Compound	Symmetry	System	Theory	Result	expt.
W	-	-	DFT-PBE	electronic density of states near the Fermi level (within about 0.4 eV) 0.484 states/eV per atom; GH 148.1 GPa; Hill-averaged Young's modulus 382.4 GPa; elastic tensor component C11 513.5 GPa; elastic tensor component C12 201.0 GPa; elastic tensor component C44 142.8 GPa	shear modulus 152 GPa (bcc), Young's modulus 410 GPa (wire), C11 501 GPa (cubic, single crystal, 293 K), C12 198 GPa (bcc), C44 151 GPa (bcc, single crystal, 298 K)
Hf3Rh3SiGe2	P-6, No. 174	-	DFT-PBE	electronic density of states near the Fermi level (within about 0.4 eV) 0.571 states/eV per atom	-
Ir2AlSi2	P-3m1, No. 164	Cu on the Ir site, 16.7% Cu-doped	DFT-PBEsol	electronic density of states near the Fermi level (within about 0.4 eV) 0.152 states/eV per atom	-
MgVAs2	P6_3/mmc, No. 194	Ga on the Mg site, site fraction 1/8	DFT-PBE	electronic density of states near the Fermi level (within about 0.4 eV) 0.453 states/eV per atom; spin polarisation near the Fermi level -9.95 %; net spin magnetisation per cell 5.979 μ_B; highest spin moment of any atom 0.772 μ_B	-